* Ag2 Ba1 O3 in Cmmm, orthorhombic: the learned potential PET-MAD, at its own relaxed structure and not DFT's volume in a learned potential, at its own relaxed structure 16.84 Å³ per atom, formation energy in a learned potential, at its own relaxed structures -1.113 eV per atom, energy above rivals in a learned potential, at its own relaxed structures 64 meV per atom